Calculated properties

At the PBEsol level, Si: the Si(001) surface with 1 B, 2 P and 2 H added, and 2 Si removed, structure c9e5cf shows an energy from the start of -2.21 eV.
According to r²SCAN, HfO2: monoclinic HfO2 with 1 Cu, 1 F and 1 H added, and 1 O removed, in charge state +1, structure 2f0e45 has an energy from the start of -2.29 eV.
According to r²SCAN, SiO2: α-quartz with 2 H added, in charge state +2, structure be6b8f has an energy from the start of -0.29 eV.
At the PBEsol level, SiC: 4H-SiC with 3 Cl and 1 Si added, in charge state +2, structure d86e7b shows an energy from the start of 0.39 eV.